- H_i defect in amorphous In-Sn oxide, cation ratio In:Sn = 9:1, q = -1, d(H–In) = 1.85 Å, 1.86 Å, d_min(H···O) = 2.48 Å: DFT-r2SCAN (remark: a learned potential made the glass; this method's wavenumbers just missed their lab check) ω_max of H (harmonic) 1795 1/cm, net charge on H by Bader partitioning -0.47 e